Computed values

Formula; Symmetry; Case; Functional; Lattice parameter a [Å]; Cell length c [Å]; Average distance from the impurity site to its closest neighbour [Å]; Volumetric strain based on volume per atom [%]
B₂NP; R3m; substitutional silicon impurity at the boron site (next to 1 N), 1 in 14; PBEsol; 2.926; 14.65; 1.750; 3.947